DFT results

PET-OMat-S (machine-learned potential) gives TaNb$_2$N$_3$ (P$\bar{6}$m2, hexagonal) ((0001) plane strained biaxially by -1.5%) an energy relative to the unstrained cell of 11.99 meV/atom and a mean in-plane stress, positive in tension of -11.82 GPa.

rigid-ion Morse (force field) gives rutile germanium(IV) oxide (+4.5% shear, axes [100] and [001]) an energy relative to the unstrained cell of 10.04 meV/atom and a shear stress of 7.590 GPa.

rev-vdW-DF2 gives PdSeS (Pca2$_1$, orthorhombic) ((010) plane strained biaxially by -1.5%) (remark: doubtful) an energy relative to the unstrained cell of 3.408 meV/atom.

MACE-MPA-0 (machine-learned potential) gives a sheet of NbMoO4 (+3.6% biaxial strain in its plane) an energy relative to the unstrained cell of 50.87 meV/atom and a mean in-plane stress, positive in tension of 7.996 N/m.